Computed values

compound	system	theory	remark	result
MgO	C substituting for O, M_tot = 0 μ_B at q = +4, M_tot = 1 μ_B at q = +3	HSE06	it has rearranged away from the named sites; one charge is never the lowest (negative U); an unsure charge correction; the carrier changes its orbital on the way; from an extrapolated curve; such barriers missed their lab check, and real ones can be far lower	classical barrier for electron capture at charge state +4 (configuration-coordinate diagram) 0.00 eV
amorphous InGaZnO4 (cooled at 270 K/ps)	Zn atom (bonded to 4 O; to 3 O without the defect; 3.04 Å from the defect) at an O vacancy with one H 3.0 Å away (charge -1; as H on metal; the missing O was bonded to 1 In, 1 Ga and 1 Zn; the metals nearest to the vacant site are Zn at 1.6 Å, In at 2.0 Å, Ga at 2.5 Å, Zn at 3.1 Å and Zn at 3.5 Å)	r2SCAN	such values missed their lab check; a learned potential made the glass; it may ionize in a larger cell; metals trap two of the electrons, and in HSE06 such forms are almost never as stable as charge +1; includes a lasting rearrangement of the glass	electric quadrupole interaction constant C_Q(⁶⁷Zn) 15.3 MHz; quadrupolar asymmetry 0.82
Ag substituting for one Ni atom in the outermost layer of the ferromagnetic Ni(100) surface	-	rev-vdW-DF2	-	perpendicular height of silver measured from the outermost atoms of the clean surface 0.48 Å; Ag displacement from the ideal lattice site 0.48 Å; nearest-neighbor Ag–Ni distance 2.58 Å; net Bader charge of Ag -0.07 e; change in the total magnetic moment of the slab -1.0 μB; maximal displacement magnitude among host atoms 0.06 Å
the reaction Hf(NH2)CpCl* → HfCp(NH)Cl* + H* on Hf/N-terminated HfN(100)	-	rev-vdW-DF2	the barrier may be too low, as DFT didn't follow the whole path	length of the breaking N-H bond in the transition state 1.35 Å; absolute value of the transition-state imaginary frequency, frozen slab 1445 cm⁻¹; net atomic Bader charges summed over the adsorbate in the transition state -0.64 e; ZPE difference between transition state and initial state -0.15 eV
baddeleyite-type HfO2	Sr-Li pair (Sr_Hf–Li_i), charge 0, spin 1/2, about C1 symmetry, nucleus: O with 3 Hf at 2.03 to 2.13 Å, 2.77 Å from the atom with the most spin	DD-PBE0 on HSE06 geometries	this charge is never the stable one	¹⁷O A_iso -3.39 MHz; axial component of the ¹⁷O hyperfine tensor, (A∥ − A_iso)/2 -3.38 MHz; local spin population from Voronoi analysis 0.018 electrons
hydroxylated α-cristobalite SiO2(101) (single silanols, 4.9 OH/nm²)	band of the bend of OH bonded to Hf and Si (one mode per cell) at the reacting site after the step O-HfCl3* + H2O2 → O-HfCl2(OOH)* + HCl (earlier: HfCl4 binds at O-H and loses Cl as HCl), cell covering 1.6 square nanometres	PBEsol	not checked against measurements; the product may have lower forms; rough, from few k-points	infrared intensity per cell, sum of the two in-plane polarizations 87 km/mol
bilayer of a-ZrO2 on top of a-Al2O3	O atom (bonded to 4 Zr at 2.11 to 2.36 Å; 2.2 Å from the defect's centre; 5.9 Å into the amorphous ZrO2 from the interface) at an O vacancy (charge +1; spin moment 1 μB; 5.6 Å into the amorphous ZrO2 from the interface) in a stack	PBEsol ΔSCF on HSE06 geometries	atoms' shifts narrowly missed their lab check; one small model of the interface; includes a wider rearrangement of the stack	initial-state O 1s binding energy shift relative to the same atom in the defect-free structure 0.27 eV; final-state (screening) contribution to the O 1s binding energy shift relative to the same atom in the defect-free structure -0.16 eV
Ta-substituted cubic SrTiO3 (Pm-3m) ([Ta] = 1.0×10²¹ cm⁻³, 6.25% of Ti sites)	neutral dopants in a periodic supercell, undoped r2SCAN lattice parameters, without SOC	HSE06 on r²SCAN geometries	not checked against measurements; forms that distort the whole host were lower	zone-folding-corrected Fermi velocity ratio vF(doped)/vF(undoped band) 1.03; band-unfolding weight on the Fermi surface 99 %; Ta character of the band at the Fermi surface 3.1 %; contribution of the replaced host atom to the band at the Fermi surface before doping 6.1 %